Simulation summary

According to PBEsol, polar orthorhombic (Pca21) ZrO2 with Sn on 6.25% of the cation sites ((001) film at 0% biaxial strain, one quasi-random Zr30Sn2O64 cell, uniform polarization reversal with the polar and spacer layers swapping roles) (remark: the same calculation in r2SCAN+rVV10 missed its lab check; real films switch at far lower fields) has an intrinsic coercive field from the path's steepest slope (forward) of 9.6 MV/cm and an intrinsic coercive field from the path's steepest slope (backward) of 9.6 MV/cm. According to HSE06 on r²SCAN geometries, an O atom (bonded to 2 In and 2 Ga at 1.99 to 2.20 Å) in amorphous In-Ga oxide (In:Ga = 2:1) (defect-free, quenched sample 4) (remark: such values missed their lab check; a learned potential made the glass) has a quadrupole coupling C_Q of ¹⁷O of -2.82 MHz. According to DD-PBE0 on HSE06 geometries, osmium incorporated on the hafnium sublattice (Os_Hf) in monoclinic hafnium oxide (charge +3, spin 1/2, about C1 symmetry, nucleus: Hf with 7 O at 2.03 to 2.27 Å, 3.46 Å from the atom with the most spin) (remark: hardly checked against measurements for such a metal; the isotropic part lacks core polarization) has an isotropic ¹⁷⁷Hf hyperfine coupling a of 16.1 MHz and an axial ¹⁷⁷Hf hyperfine coupling b (A∥ = a + 2b) of 1.91 MHz. At the transition-state theory on ωB97M-V//r²SCAN+rVV10 level, the reaction O-SnBr3* + H2O → O-SnBr2(OH)* + HBr (co-reactant's ligand exchange; following O-H* + SnBr4 → O-SnBr3* + HBr; the grafted Sn is bonded to one O and one OH of the surface) on hydroxylated bixbyite In2O3(111), with 3.4 bridging OH per nm² (1.78 nm² cell) (remark: r2SCAN+rVV10 missed its lab check on barriers; a higher saddle may lie on the way; a lower path may exist; the barrier may be largely the molecule's release from another site; the products lie above the transition state) shows a log10 of the rate constant of crossing the barrier in s⁻¹ (from the adsorbed state, 400 °C) of 3.5.